rutile-type ZrO2 by DFT (LDA) (remark: doubtful: it includes the strain energy of another functional's geometry) -> E − E(Pca21) 88.94 meV/atom
monoclinic HfO2 in P21/c by DFT-PBE (remark: doubtful: it includes the strain energy of another functional's geometry) -> E − E(Pca21) -23.65 meV/atom